Simulation summary

Calculations on the (100) surface of Rb2N3I (P4/mbm) (d_slab = 9.3 Å) with PET-OMAD-S (machine-learned potential) yield an E_surf of 0.16 J/m².
With DFT (PBEsol), we obtain for the (110) surface of SrPbSe2 (P4/mmm) (d_slab = 12.3 Å) (remark: doubtful) an E_surf of 0.22 J/m².
With r2SCAN meta-GGA, we obtain for the (100) surface of Sc2Cu2In (P4/mbm) (d_slab = 14.3 Å) an E_surf of 1.58 J/m².
Calculations on the (110) surface of aluminum niobate (C2/c) (d_slab = 8.6 Å) with DFT-LDA (remark: doubtful: it includes the strain energy of another functional's geometry) yield an E_surf of 1.76 J/m².